Computed values

Compound & Space group & System & Theory & Remark & Phonon frequency (below which 50% of the heat is carried) [THz] & Phonon mean free path (below which 50% of the heat is carried) [nm] \\
\hline
3C-SiC & F-43m & Au on Si's site, neutral, 3 unpaired electrons, 1e20 defects/cm³, 300 K, relaxation-time approximation & PBEsol (partly with r²SCAN force constants) + T-matrix and Boltzmann transport & the same calculation in r2SCAN missed its lab check; leaves out scattering by the defect's spin or reorientation; from a small supercell, whose images affect the defect strongly & 6.1 & 110 \\